[LDA] fluorite-type cobalt disilicide: density of states within about 0.4 eV of the Fermi level = 0.371 states/eV per atom
[PBE] PtGa intermetallic in No. 198, (001) slab, 9.9 Å thick layer: work function = 4.60 eV
[PBE] ordered Ge₀.₁₂₅Sn₀.₈₇₅ in No. 215: density of states within about 0.4 eV of the Fermi level = 0.115 states/eV per atom
[HSEsol] elemental silicon in No. 164: theoretical widest gap near the Fermi level = 1.112 eV, theoretical gap between filled and empty levels = 1.112 eV; vs experiment: Si (phase not stated): band gap 1.12 eV (indirect, intrinsic)